With HSEsol, we obtain for MgAl2O4 (space group R3m) (-3.6% axial strain in the [11-20] direction) (remark: doubtful) a harmonic average of the effective mass of holes over crystal directions of 1.665 mₑ.

Calculations on SrPdP2O6 (space group R3) with rSCAN (remark: doubtful) yield a harmonic average of the effective mass of holes over crystal directions of 4.443 mₑ.

Calculations on Mg2Cd2TeSe3 (space group Cm) with r2SCAN+D3(BJ)-ATM (remark: doubtful) yield a harmonic average of the effective mass of holes over crystal directions of 0.662 mₑ.

With r²SCAN, we obtain for Bi2Se3 (space group P31c) (remark: doubtful) a harmonic average of the effective mass of holes over crystal directions of 0.537 mₑ. Measurements on Bi2Se3 (R-3m) find a hole mass of 0.12 m_e.

With rVV10, we obtain for Ne (space group Fm-3m) (remark: doubtful: two programs disagree under rVV10) a harmonic average of the effective mass of holes over crystal directions of 5.583 mₑ.

Calculations on Li2HgGeS2Se2 (space group Fmm2) with HSE (remark: doubtful) yield a harmonic average of the effective mass of holes over crystal directions of 0.582 mₑ.

With HSE03, we obtain for C10H8I2N2Pt (space group C2/c) (under 2 GPa pressure) (remark: doubtful) a harmonic average of the effective mass of holes over crystal directions of 2.013 mₑ.

Calculations on C6H5NO3 (space group P21/m) (under 1 GPa pressure) with r2SCAN+D3(BJ) yield a harmonic average of the effective mass of holes over crystal directions of 2.193 mₑ.